Crystal & Symmetry & System & Method & Result \\
\hline
V7(PO4)6 & P-1 & - & r²SCAN+U & average electron effective mass 34.00 m_0 \\
Y-Mn-Ga compound Y₃MnGa₃ & C2/m & - & DFT (r2SCAN) & formation enthalpy -0.65 eV/atom \\
In₂SiClF₅ & I4mm & - & DFT (r2SCAN) & average electron effective mass 0.71 m_0 \\
yttrium manganese indium sulfide YMnInS₃ & Cmcm & - & DFT (r2SCAN) & formation energy relative to the convex hull 96 meV/atom; cohesive energy per atom 4.50 eV/atom; mass per unit volume 3.97 g/cm³ \\
titanium cobalt aluminum silicide Ti₃CoAl₃Si₂ & P6̄2m & - & DFT (r2SCAN) & absolute value of the nuclear quadrupole coupling constant of cobalt 13.1 MHz; frequency of the uppermost Co NQR line 2.82 MHz; main component V_zz of the EFG tensor at Al -1.62 ×10²¹ V/m²; Al-site field-gradient asymmetry parameter 0.34; absolute value of the nuclear quadrupole coupling constant of aluminum 5.73 MHz; frequency of the uppermost Al NQR line 1.68 MHz \\
Sc3TiIr4 & P4/mmm & 193Ir Mössbauer spectrum & DFT (r2SCAN) & ⟨δ⟩ relative to Ir metal 1.26 mm/s \\
LaVSn3 & P63/mmc & - & DFT (r2SCAN) & theoretical E_g^SOC 0.00 eV \\
rubidium strontium beryllium hydride Rb₂SrBe₂H₈ & R3̄m & - & r²SCAN+rVV10 & mean Bader charge on rubidium atoms 0.79 e; mean Bader charge on strontium atoms 1.59 e; mean Bader charge on beryllium atoms 1.62 e; mean Bader charge on hydrogen atoms -0.80 e \\
molybdenum iron phosphide MoFe₂P₁₂ & Pbcn & - & r²SCAN+SOC & VB spin splitting 0.00 meV; valence-band spin-splitting constant 0.00 eV Å; spin-orbit-induced spin splitting in the conduction band 0.00 meV; spin-splitting parameter α of the conduction band 0.00 eV Å \\
yttrium iridium silicide Y₂IrSi₂ & P4/mbm & - & DFT (r2SCAN) & imaginary part of the dielectric constant due to interband transitions at 0.5 eV 32; imaginary part of the dielectric constant due to interband transitions at 0.75 eV 28; imaginary part of the dielectric constant due to interband transitions at 1 eV 14; imaginary part of the dielectric constant due to interband transitions at 1.25 eV 11; imaginary part of the dielectric constant due to interband transitions at 1.5 eV 10; imaginary part of the dielectric constant due to interband transitions at 2 eV 13 \\
potassium chromium hafnium sulfide KCrHfS₄ & Pm & - & DFT (r2SCAN) & main component V_zz of the EFG tensor at K -2.49 ×10²¹ V/m²; K-site field-gradient asymmetry parameter 0.42; absolute value of the nuclear quadrupole coupling constant of potassium 3.63 MHz; frequency of the uppermost K NQR line 1.87 MHz; main component V_zz of the EFG tensor at Cr 1.26 ×10²¹ V/m²; Cr-site field-gradient asymmetry parameter 0.76 \\
HfNbP₃O₁₂ & R3c & - & r²SCAN shifted to the HSE06 gap & direct optical absorption onset E_onset at 1 μm⁻¹ 4.73 eV; theoretical absorption onset relative to the band gap 0.04 eV; direct optical absorption onset E_onset at 10 μm⁻¹ 4.99 eV; coefficient of direct absorption for 589 nm light 0.00 per μm; ideal solar cell efficiency for a 0.5 μm thick absorber with direct absorption only 0.0 % \\